Hf2CS MAX phase, -3% (0001) biaxial strain by LDA → computed band gap 0.00 eV
Li2GeTe3 (Cc) by WC → hole mass (harmonic mean over directions) 0.734 m_e